DFT results

Cu2Ca3Si2 (C2/m), substrate: Si(001)
functional: r²SCAN
misfit strain for the best simple lattice match to Si(001): 11.6 %